First-principles data

crystal, symmetry, theory, result
strontium chromium sulfide Sr3Cr2S6, R-3c, DFT (r2SCAN), calculated density 3.92 g/cm³; ΔE vs. competing phases 57 meV per atom; cohesive energy of the solid 4.50 eV atom⁻¹
tantalum nitride Ta3N5, Cmcm, DD-RSH-CAM with spin-orbit coupling, offset of the lowest direct gap above the band gap calculated with DD-RSH-CAM 0.22 eV